First-principles data

With DFT (r2SCAN), we obtain for Na2HgF6 (P21/c) (no spin) an E_form of -1.88 eV atom⁻¹.